First-principles data

With r²SCAN, we obtain for a chlorine substitutional on tellurium (Cl_{Te}) (next to 3 Ti) in a sheet of TiPtSe2Te2 (1 out of 8) a DOS within ~0.4 eV of EF of 0.450 states/eV per atom.

With GGA-PBEsol, we obtain for Zr2IrPdNi4Si8 (Pm) a mass per unit volume of 6.977 g/cc, an average nearest-neighbor distance ⟨dNN⟩ of 2.364 Å, a cell length a of 5.366 Å, a b lattice parameter of 3.634 Å, a unit cell dimension c of 11.56 Å and a conventional unit cell angle β of 96.65 deg.

Calculations on MgSiO3 (Pnma) with HSE06@PBE yield a computed minimum vertical band gap of 7.514 eV. In the lab, MgSiO3 (enstatite, Pbca) shows a band gap of 8.8 eV (300 K, normal-incidence specular reflectance).

With GGA-PBE, we obtain for a selenium substitutional on sulfur (Se_{S}) in ZnCo2S4 (I4_1/amd) (1 out of 16) a computed widest band gap in the vicinity of the Fermi level of 0.510 eV and a computed energy of the lowest unoccupied state relative to the highest occupied state of 0.510 eV.

Calculations on the (11-20) surface of WC-type MoN (P-6m2) (5.7 Å film) with LDA (remark: doubtful: it includes the strain energy of another functional's geometry) yield a specific surface energy of 2.6 J m-2.

Calculations on a neutral Sn-on-Ge antisite in Sn3Ge (P-4m2) (under -1.6% of biaxial strain in the (001) plane, 32-atom cell) with GGA-PBEsol yield a DOS within ~0.4 eV of EF of 0.093 states/eV per atom.

With PET-OMat-S (machine-learned potential), we obtain for the (001) surface of Pt (Fm-3m) (11.8 Å film) a specific surface energy of 1.9 J m-2. In experiments on Pt (Fm-3m), the mean surface energy is 2.28 J/m² (polycrystal).

With GGA-PBEsol, we obtain for Sb substituting for P in chalcopyrite NaPN2 (I-42d) (1 in 8) a cell length a of 5.022 Å, a unit cell dimension c of 7.208 Å, a mean dopant-site bond length (CN = 4) of 1.961 Å and a lattice volume change on a per-atom basis of 5.107 %.

With HSE, we obtain for Br substituting for Se in a sheet of Al2SeS (1 in 9) (remark: doubtful) a net spin magnetization integrated over the cell of 1 μB.

Calculations on HAl5O8 (P6_3mc) with HSE yield a computed widest band gap in the vicinity of the Fermi level of 6.960 eV and a computed energy of the lowest unoccupied state relative to the highest occupied state of 6.960 eV.

With GGA-PBE, we obtain for a sheet of HfZrTiSnS8 an electron affinity (EA) of 5.6 eV.

Calculations on the (110) surface of zinc-blende CdS (F-43m) (8.3 Å film) with PW91 yield a computed minimum vertical band gap of 1.686 eV. Measurements on bulk CdS (sphalerite, F-43m) find a band gap of 2.42 eV (298 K).